Simulation summary

Q: What does HISS give for an O vacancy with added F near the interface of SiO2 on Si(001) (model 3) (0.4 Å into the amorphous SiO2 from interface 1) (remark: one site in one model; one charge is only metastable; the passivant doesn't stay bonded at the defect; its rebonding leaves an atom further out short of a bond; its depth differs with its charge; the same calculation in HSE06 missed its lab check)?
A: The 0/-1 trap level above the silicon valence band edge is 1.42 eV.

Task: estimate the TASK result for a Si vacancy near the interface in a HfO₂/SiO₂/Si(110) stack (2.7 Å into the Si from interface 4, the lower (110) face of Si against SiO2, at a site bonded to 4 Si) (remark: one site in one model; one charge is only metastable; a nearby site is lower; a lower state of another sort isn't counted; not converged with the cell's size; the same calculation in HSE06 missed its lab check).
Answer: +2/+1 trap level above the silicon valence band edge -0.31 eV and +1/0 trap level above the silicon valence band edge -0.10 eV

Q: What does hybrid DFT (HSE06) give for near-interface O interstitial in HfO₂/Si(001) (0.6 Å into the Si from interface 2, the lower (001) face of Si against HfO2, bonded to 2 Si at charge +2, bonded to 2 Si at charge 0) (remark: one site in one model; a metastable level; this method missed its lab check)?
A: The +2/+1 trap level above the silicon valence band edge is 1.07 eV, the separation of the Si conduction-band bottom from the +2/+1 charge-state transition level, E_CBM − ε is 0.05 eV, the (+2/+1) charge transition level above the a-HfO₂ VBM is 3.93 eV and the thermodynamic transition level (+2/+1), energy below the conduction band minimum of amorphous HfO₂ is 1.62 eV.

Task: estimate the DFT (r2SCAN) result for a Si vacancy near the interface of Si4O5N2 on Si(001) (3.4 Å into the Si from interface 1) (remark: one site in one model; a nearby site is lower; a lower state of another sort isn't counted; a broken-symmetry spin state; the same calculation in HSE06 missed its lab check).
Answer: 0/-1 trap level above the silicon valence band edge 0.53 eV